Computed values

Within HSE06 ΔSCF on r2SCAN geometries, an In atom (with a share of the trapped electrons; neighbours O at 2.15, 2.19 and 2.33 Å; nearest metal In at 2.87 Å; 2.96 Å from the defect) at an O vacancy holding one H (charge -1; as H on metal; the missing O was bonded to 2 In, 1 Ga and 1 Zn; nearest metals Ga at 1.7 Å, Zn at 2.6 Å, In at 2.6 Å, In at 3.0 Å and Zn at 3.4 Å) in amorphous InGaZnO4 of low density (4.75 g/cm³) (remark: not checked against measurements; a learned potential made the glass; it may ionize in a larger cell; metals trap two of the electrons, and in HSE06 such forms are almost never as stable as charge +1; includes a lasting rearrangement of the glass; without the cell's charged background, about 0.2 eV higher per unit of positive charge) is found to have an In 3d binding energy relative to the average for indium in the defect-free film of -0.85 eV.
Within HSE06 ΔSCF on r2SCAN geometries, an In atom (with a share of the trapped electrons; neighbours O at 2.10, 2.27 and 2.53 Å; nearest metal Zn at 2.60 Å; 3.08 Å from the defect) at interstitial H (charge -1; as a hydroxyl; nearest metals In at 2.6 Å, In at 2.6 Å, Ga at 2.6 Å, In at 3.0 Å and In at 3.1 Å) in amorphous 2:1:1 indium-gallium-zinc oxide (remark: not checked against measurements; a learned potential made the glass; it may ionize in a larger cell; metals trap two of the electrons, and in HSE06 such forms are almost never as stable as charge +1; includes a lasting rearrangement of the glass; without the cell's charged background, about 0.2 eV higher per unit of positive charge) is found to have an In 3d binding energy relative to the average for indium in the defect-free film of -0.59 eV.
An In atom (neighbours O at 2.14, 2.15, 2.17, 2.20 and 2.20 Å; nearest metal In at 3.12 Å; 2.14 Å from the defect) at an O vacancy (charge +2; the missing O was bonded to 3 In; nearest metals In at 2.1 Å, In at 2.5 Å, In at 3.3 Å, In at 3.4 Å and In at 3.5 Å) in amorphous In2O3 was studied in r2SCAN ΔSCF (remark: not checked against measurements; a learned potential made the glass; includes a lasting rearrangement of the glass; without the cell's charged background, about 0.2 eV higher per unit of positive charge), where its In 3d binding energy relative to the average for indium in the defect-free film equals 0.68 eV.
Within r2SCAN ΔSCF, an In atom (with a share of the trapped electrons; neighbours O at 2.18, 2.22, 2.24, 2.30 and 2.63 Å; nearest metal In at 3.15 Å; 1.86 Å from the defect) at an O vacancy (charge 0; the missing O was bonded to 2 In and 1 Zn; nearest metals In at 1.7 Å, In at 1.9 Å, Zn at 2.1 Å, In at 3.4 Å and In at 3.5 Å) in amorphous 10:1:1 indium-gallium-zinc oxide (remark: not checked against measurements; a learned potential made the glass; it may ionize in a larger cell) is found to have an In 3d binding energy relative to the average for indium in the defect-free film of -0.19 eV.
Within LAK ΔSCF on r2SCAN geometries, an In atom (with a share of the trapped electrons; neighbours O at 2.14, 2.21 and 2.26 Å; nearest metal Ga at 3.13 Å; 1.3 Å from the defect) at an O vacancy (charge 0; the missing O was bonded to 2 In and 1 Zn; nearest metals In at 1.3 Å, In at 2.2 Å, Zn at 2.8 Å, Ga at 3.2 Å and In at 3.5 Å) in amorphous In-Ga-Zn oxide (In:Ga:Zn = 3:1:1) (remark: not checked against measurements; a learned potential made the glass; includes a lasting rearrangement of the glass) is found to have an In 3d binding energy relative to the average for indium in the defect-free film of -0.18 eV.
An In atom (with a share of the trapped electrons; neighbours O at 2.14 and 2.20 Å; nearest metal Zn at 2.62 Å; 3.81 Å from the defect) at an O vacancy holding one H (charge -1; as H on metal; the missing O was bonded to 1 Ga and 2 Zn; nearest metals Ga at 1.9 Å, Zn at 2.0 Å, Zn at 2.5 Å, Zn at 3.5 Å and Zn at 3.6 Å) in amorphous 1:1:4 indium-gallium-zinc oxide was studied in LAK ΔSCF on r2SCAN geometries (remark: not checked against measurements; a learned potential made the glass; metals trap two of the electrons, and in HSE06 such forms are almost never as stable as charge +1; includes a lasting rearrangement of the glass; without the cell's charged background, about 0.2 eV higher per unit of positive charge), where its In 3d binding energy relative to the average for indium in the defect-free film equals -0.01 eV.
An In atom (neighbours O at 2.06, 2.08, 2.10, 2.16 and 2.18 Å; nearest metal Zn at 2.90 Å; 2.93 Å from the defect) at an O vacancy (charge +2; the missing O was bonded to 3 In; nearest metals In at 2.1 Å, In at 2.3 Å, In at 2.9 Å, Zn at 2.9 Å and Zn at 3.1 Å) in amorphous In-Zn mixed oxide with a molar In-to-Zn ratio of 1:5 was studied in r2SCAN ΔSCF (remark: not checked against measurements; a learned potential made the glass; includes a lasting rearrangement of the glass; without the cell's charged background, about 0.2 eV higher per unit of positive charge), where its In 3d binding energy relative to the average for indium in the defect-free film equals -0.44 eV.
Within LAK ΔSCF on r2SCAN geometries, an In atom (neighbours O at 2.06, 2.09, 2.12, 2.17 and 2.37 Å; nearest metal Zn at 2.86 Å; 3.92 Å from the defect) at an O vacancy (charge +2; the missing O was bonded to 1 In and 2 Ga; nearest metals In at 1.8 Å, Ga at 1.9 Å, Ga at 2.2 Å, Ga at 3.5 Å and Zn at 3.7 Å) in amorphous In-Ga-Zn oxide (In:Ga:Zn = 1:2:1) (remark: not checked against measurements; a learned potential made the glass; includes a lasting rearrangement of the glass; without the cell's charged background, about 0.2 eV higher per unit of positive charge) is found to have an In 3d binding energy relative to the average for indium in the defect-free film of -0.13 eV.
Within LAK ΔSCF on r2SCAN geometries, an In atom (neighbours O at 2.08, 2.17, 2.18, 2.25, 2.27 and 2.36 Å; nearest metal Ga at 3.17 Å) in amorphous In-Ga mixed oxide with a molar In-to-Ga ratio of 1:2 (defect-free, quenched sample 1) (remark: not checked against measurements; a learned potential made the glass) is found to have an In 3d binding energy relative to the average for indium in the defect-free film of 0.31 eV.
An In atom (neighbours O at 2.10, 2.14, 2.18, 2.21 and 2.23 Å; H at 2.05 Å; nearest metal In at 3.21 Å; 2.05 Å from the defect) at an O vacancy holding two H (charge +2; as one H on metal and a hydroxyl; the missing O was bonded to 3 In and 1 Ga; nearest metals In at 2.2 Å, In at 2.2 Å, In at 2.3 Å, Ga at 2.4 Å and In at 3.1 Å) in amorphous 4:1:1 indium-gallium-zinc oxide was studied in HSE06 ΔSCF on r2SCAN geometries (remark: not checked against measurements; a learned potential made the glass; without the cell's charged background, about 0.2 eV higher per unit of positive charge), where its In 3d binding energy relative to the average for indium in the defect-free film equals -0.03 eV.
An In atom (neighbours O at 2.03, 2.09, 2.10, 2.16 and 2.37 Å; nearest metal In at 3.09 Å; 2.66 Å from the defect) at interstitial H (charge +1; as a hydroxyl; nearest metals In at 2.6 Å, In at 2.6 Å, In at 2.7 Å, In at 2.8 Å and Zn at 3.5 Å) in amorphous 5:1:6 indium-gallium-zinc oxide was studied in LAK ΔSCF on r2SCAN geometries (remark: not checked against measurements; a learned potential made the glass; includes a lasting rearrangement of the glass; without the cell's charged background, about 0.2 eV higher per unit of positive charge), where its In 3d binding energy relative to the average for indium in the defect-free film equals 0.26 eV.
An In atom (with a share of the trapped electrons; neighbours O at 2.17, 2.18, 2.23, 2.27 and 2.60 Å; nearest metal Ga at 2.61 Å; 3.3 Å from the defect) at interstitial H (charge -1; as a hydroxyl; nearest metals Ga at 2.3 Å, In at 2.6 Å, In at 2.7 Å, Ga at 2.7 Å and In at 2.9 Å) in amorphous 2:2:1 indium-gallium-zinc oxide was studied in r2SCAN ΔSCF (remark: not checked against measurements; a learned potential made the glass; the structure isn't a minimum in HSE06; metals trap two of the electrons, and in HSE06 such forms are almost never as stable as charge +1; without the cell's charged background, about 0.2 eV higher per unit of positive charge), where its In 3d binding energy relative to the average for indium in the defect-free film equals -0.44 eV.
Within HSE06 ΔSCF on r2SCAN geometries, an In atom (with a share of the trapped electrons; neighbours O at 2.12, 2.15 and 2.23 Å; nearest metal Ga at 2.67 Å; 1.44 Å from the defect) at an O vacancy (charge 0; the missing O was bonded to 2 In, 1 Ga and 1 Zn; nearest metals In at 1.4 Å, Ga at 1.6 Å, In at 2.5 Å, Zn at 2.6 Å and Ga at 3.7 Å) in amorphous 1:3:2 indium-gallium-zinc oxide (remark: not checked against measurements; a learned potential made the glass) is found to have an In 3d binding energy relative to the average for indium in the defect-free film of -0.02 eV.
Within HSE06 ΔSCF on r2SCAN geometries, an In atom (with a share of the trapped electrons; neighbours O at 2.23, 2.23, 2.24 and 2.38 Å; nearest metal In at 2.81 Å; 4.25 Å from the defect) at interstitial H (charge -1; as a hydroxyl; nearest metals Zn at 2.3 Å, Ga at 2.5 Å, In at 2.7 Å, In at 2.7 Å and In at 2.7 Å) in amorphous In-Ga-Zn oxide (In:Ga:Zn = 3:2:1) (remark: not checked against measurements; a learned potential made the glass; it may ionize in a larger cell; metals trap two of the electrons, and in HSE06 such forms are almost never as stable as charge +1; includes a lasting rearrangement of the glass; without the cell's charged background, about 0.2 eV higher per unit of positive charge) is found to have an In 3d binding energy relative to the average for indium in the defect-free film of -0.28 eV.
An In atom (with a share of the trapped electrons; neighbours O at 2.24, 2.32, 2.48 and 2.54 Å; H at 2.06 Å; nearest metal In at 2.82 Å; 2.06 Å from the defect) at an O vacancy holding one H (charge -1; as H on metal; the missing O was bonded to 1 In and 2 Zn; nearest metals Zn at 1.8 Å, Zn at 2.0 Å, In at 2.2 Å, In at 3.2 Å and Zn at 3.3 Å) in amorphous In-Zn oxide (In:Zn = 1:2) was studied in r2SCAN ΔSCF (remark: not checked against measurements; a learned potential made the glass; it may ionize in a larger cell; metals trap two of the electrons, and in HSE06 such forms are almost never as stable as charge +1; without the cell's charged background, about 0.2 eV higher per unit of positive charge), where its In 3d binding energy relative to the average for indium in the defect-free film equals -0.02 eV.
Within r2SCAN ΔSCF, an In atom (with a share of the trapped electrons; neighbours O at 2.16, 2.18, 2.26, 2.33 and 2.62 Å; nearest metal In at 2.76 Å; 2.53 Å from the defect) at interstitial H (charge -1; as a hydroxyl; nearest metals In at 2.5 Å, In at 2.6 Å, In at 2.6 Å, In at 2.7 Å and In at 3.0 Å) in amorphous In-Zn mixed oxide with a molar In-to-Zn ratio of 5:1 (remark: not checked against measurements; a learned potential made the glass; it may ionize in a larger cell; metals trap two of the electrons, and in HSE06 such forms are almost never as stable as charge +1; includes a lasting rearrangement of the glass; without the cell's charged background, about 0.2 eV higher per unit of positive charge) is found to have an In 3d binding energy relative to the average for indium in the defect-free film of -0.37 eV.